rev-vdW-DF2 predicts that α-Ta2C (P-3m1) (at 6 GPa) (remark: doubtful) has a ⟨v_F⟩ of 4.268 10⁵ m/s. GGA-PBE gives trinickel silicide (Pm-3m) (at a pressure of 6 GPa) a ⟨v_F⟩ of 1.687 10⁵ m/s.